| Compound | System | Method | Remark | Result |
|---|---|---|---|---|
| HCl on mono-Br-terminated Si(100)-(2×1), both dimer atoms carrying one Br each | non-dissociative adsorption, θ = 0.85 nm⁻² | HSE06-D3//r²SCAN+rVV10 | not checked against measurements | E_ads (negative for stable adsorption) -0.19 eV |
| N2O adsorbed on Ru(0001) | - | r²SCAN+rVV10//rev-vdW-DF2 | the same calculation in rev-vdW-DF2 missed its lab check; some starts fell apart, so it may be short-lived | adsorption energy (negative values indicate binding) -1.47 eV; formation energy referenced to gas-phase NH₃, H₂O and H₂ 3.42 eV |
| CH₃NH₂_ads on molybdenum (110) | - | r²SCAN+rVV10//rev-vdW-DF2 | the same calculation in rev-vdW-DF2 missed its lab check | adsorption energy (negative values indicate binding) -1.39 eV; formation energy referenced to gas-phase CH₄, NH₃ and H₂ -0.24 eV |
| Fe(CO)₅ on hydroxylated α-Al₂O₃(0001) with 15.3 bridging OH per nm² | non-dissociative adsorption, θ = 0.73 nm⁻² | RPBE-D3//r²SCAN+rVV10 | not checked against measurements | E_ads (negative for stable adsorption) -0.65 eV |
| TiI₄ on hydroxylated α-cristobalite SiO₂(101) with 4.9 Q3 silanols per nm² | non-dissociative adsorption, θ = 0.61 nm⁻² | r²SCAN+rVV10 | this method missed its lab check | E_ads (negative for stable adsorption) -0.73 eV |
| CF₂ on hydroxylated β-phase Ga₂O₃(010), 5.8 terminal and 5.8 bridging OH per nm² | non-dissociative adsorption, θ = 0.73 nm⁻² | rev-vdW-DF2//r²SCAN+rVV10 | not checked against measurements; at best metastable, as a reacted form is lower in r2SCAN+rVV10; a bond of the surface opens | E_ads (negative for stable adsorption) -1.64 eV |
| Cl adatom on clean β-Si₃N₄(10-10) | adsorbate loading of 0.76 per nm² | HSE06-D3//r²SCAN+rVV10 | not checked against measurements | E_ads (negative for stable adsorption) -4.40 eV; Ead referenced to 0.5 Cl₂ -3.09 eV |
| atomic Cl adsorbed on hydroxylated anatase TiO2(001), with 4.7 terminal OH per nm² | adsorbate loading of 0.78 per nm² | RPBE-D3//r²SCAN+rVV10 | not checked against measurements; the real surface's reconstruction is left out | E_ads (negative for stable adsorption) -0.60 eV; Ead referenced to 0.5 Cl₂ 0.69 eV |
| WF₆ on clean monoclinic HfO₂(001) | non-dissociative adsorption, θ = 0.95 nm⁻² | HSE06-D3//r²SCAN+rVV10 | not checked against measurements; the surface is metastable, as it has a lower form; at best metastable, as a reacted form is lower in r2SCAN+rVV10; a bond of the surface opens | E_ads (negative for stable adsorption) -3.50 eV |
| surface-bound HCl on aluminum-terminated RuAl(100) | - | optB88-vdW//rev-vdW-DF2 | the same calculation in rev-vdW-DF2 missed its lab check | adsorption energy (negative values indicate binding) -0.31 eV |
| benzotriazole adsorbed on TiN(111), with a full layer of O in the places of the next N, and H on one O in three | non-dissociative adsorption, θ = 1.08 nm⁻² | vdW-DF2 | not checked against measurements; an idealized termination | E_ads (negative for stable adsorption) -0.88 eV |
| adsorbed MoF₆ on a hydroxylated rutile SnO₂(110) slab with 4.7 terminal OH and 4.7 bridging OH per square nanometre | non-dissociative adsorption, θ = 0.78 nm⁻² | RPBE-D3//r²SCAN+rVV10 | not checked against measurements; depends on the slab's thickness | E_ads (negative for stable adsorption) 0.09 eV |